Simulation summary

vacuum-separated HfO2 (-111) slab containing 6 cation layers and constructed from the monoclinic structure (space group P21/c), bare, doped with 1 N for O and 1 F for O per 44 Å² cell, dopants in the outermost cation layer
functional: r2SCAN+rVV10
remark: not checked against measurements
solution energy (taking up HF and NH3 and giving off H2O): 0.969 eV per N
dopant-induced shift in the vacuum-level step ΔE_vac (dopant side minus far side): -0.45 eV

a free-standing (-111) film of 6 cation layers cut from monoclinic (P21/c) ZrO2, bare, doped with 2 N for O and 1 O vacancy per 44 Å² cell, dopants in the middle layers
functional: LDA on r2SCAN+rVV10 geometries
remark: not checked against measurements
nitrogen doping energy ΔE for film + NH3 → doped film + H2O: 3.160 eV per N
absolute difference in vacuum-level step between the doped and undoped films: 0.21 eV